Simulation summary

r²SCAN gives Ba2GeS3 (space group C2/c, monoclinic) an average distance from the Ba site to its 6 nearest neighbors of 3.157 Å.